r2SCAN meta-GGA gives SrMgAu2Ge [Imm2, No. 44] a Sr-site V_zz of 3.40 ×10²¹ V/m², an asymmetry parameter of the electric field gradient at Sr of 0.04, a Sr quadrupolar coupling magnitude of 25.1 MHz, a highest-frequency Sr NQR line of 4.18 MHz, a Mg-site V_zz of 0.41 ×10²¹ V/m² and an asymmetry parameter of the electric field gradient at Mg of 0.70.
r2SCAN+rVV10 predicts that C14H28CdN2O12S2 [P-1, No. 2] has a N-site V_zz of 2.35 ×10²¹ V/m², an asymmetry parameter of the electric field gradient at N of 0.17, a N quadrupolar coupling magnitude of 1.16 MHz, a highest-frequency N NQR line of 0.920 MHz, a Cd-site V_zz of 7.62 ×10²¹ V/m² and an asymmetry parameter of the electric field gradient at Cd of 0.07.
r2SCAN meta-GGA gives YBiO2F2 [P-4m2, No. 115] an O-site V_zz of -2.38 ×10²¹ V/m², an asymmetry parameter of the electric field gradient at O of 0.87, an O quadrupolar coupling magnitude of 1.48 MHz, a highest-frequency O NQR line of 0.398 MHz, a F-site V_zz of -0.59 ×10²¹ V/m² and an asymmetry parameter of the electric field gradient at F of 0.64.
r2SCAN meta-GGA predicts that BaLa2PdO5 [P4/mbm, No. 127] has a Ba-site V_zz of -5.52 ×10²¹ V/m², an asymmetry parameter of the electric field gradient at Ba of 0.00, a Ba quadrupolar coupling magnitude of 31.5 MHz, a highest-frequency Ba NQR line of 15.8 MHz, a La-site V_zz of 8.55 ×10²¹ V/m² and an asymmetry parameter of the electric field gradient at La of 0.44.
r2SCAN+U+rVV10 predicts that ordered FeI2.5Br0.5 [P1, No. 1] has a Br-site V_zz of 20.0 ×10²¹ V/m², an asymmetry parameter of the electric field gradient at Br of 0.05, a Br quadrupolar coupling magnitude of 149 MHz and a highest-frequency Br NQR line of 74.6 MHz.
r2SCAN meta-GGA gives Mn4NiAl5 [P4/mmm, No. 123] a Ni-site V_zz of 1.43 ×10²¹ V/m², an asymmetry parameter of the electric field gradient at Ni of 0.00, a Ni quadrupolar coupling magnitude of 5.61 MHz and a highest-frequency Ni NQR line of 2.80 MHz.
r2SCAN meta-GGA predicts that Y5Rh4Cu [P4/mmm, No. 123] has a Cu-site V_zz of 0.70 ×10²¹ V/m², an asymmetry parameter of the electric field gradient at Cu of 0.00, a Cu quadrupolar coupling magnitude of 3.74 MHz and a highest-frequency Cu NQR line of 1.87 MHz.
r2SCAN+rVV10 predicts that Tl2HgI2Br2 [Ama2, No. 40] has an I-site V_zz of 47.1 ×10²¹ V/m², an asymmetry parameter of the electric field gradient at I of 0.26, an I quadrupolar coupling magnitude of 784 MHz and a highest-frequency I NQR line of 232 MHz.